Calculated properties

| crystal | space group | system | method | remark | net p spin on the atom (in its PAW sphere) [electrons] |
|---|---|---|---|---|---|
| monoclinic ZrO2 | P21/c, no. 14 | Ni substituting for Zr (NiZr), charge 0, spin 1, about C1 symmetry, nucleus: O with 1 Ni at 2.10 Å and 3 Zr at 2.10 to 2.22 Å, 2.1 Å from the atom with the most spin | HSE06 | a lower, rearranged state exists | 0.055 |
| MgO | Fm-3m, no. 225 | Sc-B pair (ScMg–BMg), charge +1, spin 1/2, about Cs symmetry, nucleus: O with 1 B at 1.53 Å and 5 Mg at 2.09 to 2.40 Å, 1.53 Å from the atom with the most spin, mean of 2 alike | HSE06 | - | 0.020 |